| Formula | Space group | System | Method | Remark | Result |
|---|---|---|---|---|---|
| TaVO₅ | Pnma, orthorhombic | - | r2SCAN+U+rVV10 | - | volume per atom 13.7 Å³ per atom |
| UB₁₂ (uranium dodecaboride) | Fm3̄m, cubic | (100) facet | DFT-r2SCAN | - | surface energy γ 3.06 J/m² |
| CuMg₄V₃O₁₂ | I4̄2d, tetragonal | - | DFT-HSE06 | - | net magnetization 0.00 μB/atom |
| TlBr₃ (thallium(III) bromide) | Cccm, orthorhombic | - | DFT-r2SCAN | - | net magnetization 0.00 μB/atom |
| CaCdSeS | R3m | (10-17) surface | r2SCAN+rVV10 | - | surface energy γ 0.70 J/m² |
| Nb₂B₂C | P6̄m2, hexagonal | - | DFT-r2SCAN | - | bulk modulus B0 301 GPa |
| MgSb2Se2S2 | C2/m | - | DFT-r2SCAN | - | volume per atom 28.1 Å³ per atom |
| fergusonite lutetium tantalate(010) surface | C2/c, monoclinic | - | DFT-r2SCAN | - | E_vac − E_VBM 8.03 eV |
| BaAg₂GeTe₄ | I4̄2m, tetragonal | - | DFT-HSE06 | - | volume per atom 33.0 Å³ per atom |
| La₂Mn₃Cu₉P₇ | P6̄, hexagonal | - | DFT-PBEsol | - | mean spin polarisation of the phonon-limited current 20 %; phonon-limited current spin polarization P, maximized over direction 46 %; magnitude of the mean phonon-limited current spin polarization 20 %; phonon-limited resistivity along the most conductive direction at room temperature 141.38 micro-ohm cm |
| SrLa₂O₄ | I4̄2d, tetragonal | - | r2SCAN, of the electrons alone, at long wavelengths | - | optical birefringence 0.021; refractive index n 2.133 |
| NaSc₂Te₄ | P2/m, monoclinic | spin-orbit: if heavy | Ziman's formula (on r2SCAN's electron-phonon coupling, with PBEsol's spin-orbit correction) | - | temperature coefficient of the phonon-limited resistivity at room temperature (r2SCAN, with any spin-orbit correction) 0.349 % per K |
| ReFe3Si4 | Im-3m | - | DFT-r2SCAN | - | bulk modulus B0 269 GPa |
| Cs₅RbIn₂Bi₂As₂ | C2/m, monoclinic | - | r2SCAN+rVV10 | - | G 5 GPa; Young's modulus E 12 GPa |
| KBa3Ca12Nb16O48 | Fm-3 | - | DFT-r2SCAN | - | G 88 GPa; Young's modulus E 227 GPa |
| omeiite (OsAs₂) | - | carriers: electrons | PBEsol, with HSE06's band energies | - | electron mobility along the highest-mobility axis (full matrix elements) 120 cm² V⁻¹ s⁻¹; μ(m*_DOS/m0)^(3/2) for electrons 140 cm² V⁻¹ s⁻¹; electron momentum scattering time 37 fs; thermopower magnitude at an electron density of 10¹⁸ cm⁻³ from the same model 490 uV/K; acoustic-phonon resistivity share ρac/ρ for electrons (nearest 5%) 5 %; n-type density-of-states effective mass from HSE06 bands 1.40 m_e |
| Mg₂CdS₃ | Cmc2₁, orthorhombic | - | DFT-r2SCAN | - | volumetric mass density 3.04 g/cm^3; energy relative to competing phases 13 meV atom⁻¹; E_coh per atom 3.59 eV atom⁻¹ |
| Cu₂Ti₃O₈ | C2/m, monoclinic | - | derived from displacements and Berry phases for the dielectric response (r2SCAN+U) | - | lowest polar phonon frequency 108 cm^-1 |
| Ru₂VGa | Fm3̄m, cubic | - | DFT-r2SCAN | - | net magnetization 0.00 μB/atom |
| LiCuSb | P63mc | - | DFT-r2SCAN | - | net magnetization 0.00 μB/atom |
| PtZn₂Si | I4₁/amd, tetragonal | - | r2SCANh | - | net magnetization 0.00 μB/atom |
| MoPo₂ | P6₃/mmc, hexagonal | temperature: 600, bands: hse06, carriers: electrons, doping: 19 | r2SCAN's bands fitted to HSE06's (with spin-orbit coupling) | - | bandgap of the input band structure (HSE06 with SOC) 0.83 eV |
| Dy9S8F11 | Imm2 | - | r2SCAN+rVV10 with independent particles and HSE06's gap, at 589 nm | 4f levels left out | birefringence at 589 nm (if below the direct band gap) 0.230; refractive index n at 589 nm (below the direct band gap) 2.37 |
| BaScInWO₆ | F4̄3m, cubic | - | DFT-r2SCAN | - | volume per atom 13.5 Å³ per atom |